Calculated properties

| crystal | symmetry | theory | remark | result |
|---|---|---|---|---|
| Mg-Ag-Pb compound Mg$_{5}$Ag$_{6}$Pb | Immm | HSE06 hybrid DFT | - | formation energy per atom -0.18 eV per atom |
| C$_{6}$H$_{5}$BrN$_{2}$ | P$\bar{1}$ | rVV10 | - | average volume per atom 12.1 Å^3/atom |
| Ag-Cd-Al compound Ag$_{6}$CdAl | P4/mmm | PET-OMat-S (machine-learned potential) | without LO-TO splitting | ω$_{max}$(Γ) 191 cm-1 |
| Ti-Co-Fe compound Ti$_{6}$Co$_{5}$Fe | Immm | r2SCAN meta-GGA | - | average volume per atom 13.3 Å^3/atom |